An In atom (bonded to 5 O and 1 H; to 6 O without the defect; 2.30 Å from the defect) at an O vacancy holding two H (charge +2; as one H on metal and a hydroxyl; the missing O was bonded to 3 In and 1 Zn; nearest metals Zn at 1.7 Å, In at 2.2 Å, In at 2.3 Å, In at 2.5 Å and Zn at 3.0 Å) in amorphous InGaZnO4 was studied in r2SCAN (remark: such values missed their lab check, which had only other elements; a learned potential made the glass), where its ¹¹⁵In quadrupolar coupling constant C_Q equals 215 MHz and its quadrupolar asymmetry parameter ηQ equals 0.59.

An In atom (bonded to 5 O; 2.80 Å from the defect) at an O vacancy (charge 0; the missing O was bonded to 4 In; nearest metals In at 1.8 Å, In at 2.0 Å, In at 2.8 Å, In at 2.8 Å and In at 3.7 Å) in amorphous ternary oxide containing indium and zinc in a mole ratio of 5 to 1 was studied in HSE06 on r²SCAN geometries (remark: such values missed their lab check, which had only other elements; a learned potential made the glass; the structure isn't a minimum in HSE06; it may ionize in a larger cell; includes a lasting rearrangement of the glass), where its ¹¹⁵In quadrupolar coupling constant C_Q equals -165 MHz.

An In atom (bonded to 6 O at 2.18 to 2.31 Å) in amorphous In-Ga-Zn oxide (In:Ga:Zn = 5:1:3) (defect-free, quenched sample 3) was studied in LAK on r²SCAN geometries (remark: such values missed their lab check, which had only other elements; a learned potential made the glass), where its ¹¹⁵In quadrupolar coupling constant C_Q equals -79 MHz.

An In atom (bonded to 5 O and 1 H; to 6 O without the defect; 1.92 Å from the defect) at an O vacancy holding two H (charge 0; as two H on metals; the missing O was bonded to 3 In and 1 Ga; nearest metals Ga at 1.8 Å, In at 2.3 Å, In at 2.7 Å, In at 2.7 Å and In at 3.4 Å) in non-crystalline In–Ga–Zn oxide with [In]:[Ga]:[Zn] = 3:1:1 was studied in r2SCAN (remark: such values missed their lab check, which had only other elements; a learned potential made the glass), where its ¹¹⁵In quadrupolar coupling constant C_Q equals 175 MHz and its quadrupolar asymmetry parameter ηQ equals 0.33.

An In atom (bonded to 6 O at 2.06 to 2.34 Å) in amorphous In-Ga oxide (In:Ga = 3:1) (defect-free, quenched sample 4) was studied in r2SCAN (remark: such values missed their lab check, which had only other elements; a learned potential made the glass), where its ¹¹⁵In quadrupolar coupling constant C_Q equals -140 MHz and its quadrupolar asymmetry parameter ηQ equals 0.76.

An In atom (bonded to 5 O; to 6 O without the defect; 2.50 Å from the defect) at an O vacancy holding one H (charge +1; as H on metal; the missing O was bonded to 1 In and 2 Ga; nearest metals Ga at 1.9 Å, In at 2.5 Å, Ga at 2.9 Å, Ga at 2.9 Å and Ga at 3.3 Å) in non-crystalline In–Ga–Zn oxide with [In]:[Ga]:[Zn] = 1:4:1 was studied in r2SCAN (remark: such values missed their lab check, which had only other elements; a learned potential made the glass), where its ¹¹⁵In quadrupolar coupling constant C_Q equals 274 MHz and its quadrupolar asymmetry parameter ηQ equals 0.27.

Within r2SCAN, an In atom (bonded to 5 O; to 6 O without the defect; 2.51 Å from the defect) at an O vacancy (charge +2; the missing O was bonded to 3 In and 1 Ga; nearest metals Ga at 2.1 Å, In at 2.5 Å, In at 2.5 Å, In at 2.6 Å and Zn at 2.8 Å) in non-crystalline In–Ga–Zn oxide with [In]:[Ga]:[Zn] = 4:1:1 (remark: such values missed their lab check, which had only other elements; a learned potential made the glass) is found to have a ¹¹⁵In quadrupolar coupling constant C_Q of 185 MHz and a quadrupolar asymmetry parameter ηQ of 0.40.

An In atom (bonded to 4 O; 3.80 Å from the defect) at an O vacancy (charge 0; the missing O was bonded to 3 In; nearest metals In at 1.3 Å, In at 1.9 Å, In at 2.6 Å, In at 3.6 Å and Zn at 3.8 Å) in non-crystalline In–Ga–Zn oxide with [In]:[Ga]:[Zn] = 3:1:2 was studied in LAK on r²SCAN geometries (remark: such values missed their lab check, which had only other elements; a learned potential made the glass), where its ¹¹⁵In quadrupolar coupling constant C_Q equals 251 MHz.

An In atom (bonded to 6 O; 3.98 Å from the defect) at an O vacancy holding one H (charge -1; as H on metal; the missing O was bonded to 4 In; nearest metals In at 2.1 Å, In at 2.3 Å, In at 2.3 Å, In at 2.6 Å and Ga at 3.1 Å) in amorphous ternary oxide containing indium and gallium in a mole ratio of 1 to 1 was studied in HSE06 on r²SCAN geometries (remark: such values missed their lab check, which had only other elements; a learned potential made the glass; it may ionize in a larger cell; metals trap two of the electrons, and in HSE06 such forms are almost never as stable as charge +1; the sign means little, as η is near 1), where its ¹¹⁵In quadrupolar coupling constant C_Q equals -101 MHz.

An In atom (neighbours O at 2.05, 2.15, 2.15, 2.16 and 2.33 Å; nearest metal In at 3.16 Å; 2.83 Å from the defect) at an O vacancy (charge +2; the missing O was bonded to 3 In; nearest metals In at 2.5 Å, In at 2.7 Å, In at 2.8 Å, In at 2.9 Å and In at 3.6 Å) in In2O3 (amorphous) was studied in HSE06 on r²SCAN geometries (remark: such values missed their lab check, which had only other elements; a learned potential made the glass), where its ¹¹⁵In quadrupolar coupling constant C_Q equals 399 MHz and its quadrupolar asymmetry parameter ηQ equals 0.51.

Within HSE06 on r²SCAN geometries, an In atom (bonded to 6 O at 2.14 to 2.34 Å) in non-crystalline In–Ga–Zn oxide with [In]:[Ga]:[Zn] = 4:2:3 (non-defective cell, melt-quench realization 5) (remark: such values missed their lab check, which had only other elements; a learned potential made the glass) is found to have a ¹¹⁵In quadrupolar coupling constant C_Q of -177 MHz.

An In atom (bonded to 5 O; 3.72 Å from the defect) at an O vacancy holding one H (charge -1; as H on metal; the missing O was bonded to 2 Ga and 1 Zn; nearest metals Ga at 1.7 Å, Ga at 1.9 Å, Zn at 2.4 Å, Ga at 2.6 Å and Ga at 3.7 Å) in non-crystalline In–Ga–Zn oxide with [In]:[Ga]:[Zn] = 2:1:1 was studied in r2SCAN (remark: such values missed their lab check, which had only other elements; a learned potential made the glass; the structure isn't a minimum in HSE06; metals trap two of the electrons, and in HSE06 such forms are almost never as stable as charge +1; the sign means little, as η is near 1), where its ¹¹⁵In quadrupolar coupling constant C_Q equals 187 MHz and its quadrupolar asymmetry parameter ηQ equals 0.90.

Within r2SCAN, an In atom (bonded to 6 O at 2.12 to 2.28 Å) in non-crystalline In–Ga–Zn oxide with [In]:[Ga]:[Zn] = 3:2:1 (non-defective cell, melt-quench realization 2) (remark: such values missed their lab check, which had only other elements; a learned potential made the glass; the sign means little, as η is near 1) is found to have a ¹¹⁵In quadrupolar coupling constant C_Q of 141 MHz and a quadrupolar asymmetry parameter ηQ of 0.97.

Within LAK on r²SCAN geometries, an In atom (bonded to 6 O; 3.84 Å from the defect) at interstitial H (charge +1; as a hydroxyl; nearest metals In at 2.6 Å, In at 2.7 Å, In at 2.7 Å, Ga at 2.9 Å and In at 3.0 Å) in non-crystalline In–Ga–Zn oxide with [In]:[Ga]:[Zn] = 10:1:1 (remark: such values missed their lab check, which had only other elements; a learned potential made the glass) is found to have a ¹¹⁵In quadrupolar coupling constant C_Q of 126 MHz.

Within r²SCAN with semicore states, an In atom (bonded to 5 O at 2.07 to 2.43 Å) in amorphous In-Ga oxide (In:Ga = 2:1) (defect-free, quenched sample 1) (remark: such values missed their lab check, which had only other elements; a learned potential made the glass) is found to have a ¹¹⁵In quadrupolar coupling constant C_Q of -218 MHz.

Within r2SCAN, an In atom (bonded to 6 O; 3.58 Å from the defect) at an O vacancy (charge 0; the missing O was bonded to 3 In; nearest metals In at 1.8 Å, In at 1.9 Å, In at 2.7 Å, Zn at 3.0 Å and Zn at 3.3 Å) in amorphous ternary oxide containing indium and zinc in a mole ratio of 1 to 1 (remark: such values missed their lab check, which had only other elements; a learned potential made the glass) is found to have a ¹¹⁵In quadrupolar coupling constant C_Q of -176 MHz and a quadrupolar asymmetry parameter ηQ of 0.61.